DFT results

Ag2CdTiS2Te2 (space group Fmm2) by rev-vdW-DF2 → lowest optical phonon at the zone centre (negative if imaginary) 24.64 cm⁻¹